Simulation summary

When Si3CO8 (space group C2, no. 5) (+1.5% biaxial strain in the (001) plane) is calculated with PBE0@PBE, the computed smallest direct gap is 8.558 eV. When Tl2HCl (space group P4/mbm, no. 127) is calculated with GGA-PBE, the computed smallest direct gap is 1.622 eV.